{"compound": "Ti2SO2", "space_group": "C2", "method": "LDA", "remark": "doubtful: it includes the strain energy of another functional's geometry", "energy of mixing from Ti2O3 and Ti2S3 in the Immm structure [meV/atom]": 205.2}